crystal  symmetry  method  volume per atom [Å³ per atom]
TlNbV$_{2}$O$_{8}$  Pnma, orthorhombic  r2SCAN meta-GGA  15.5
Ac(CN2)F  Cmcm  r2SCAN meta-GGA  14.5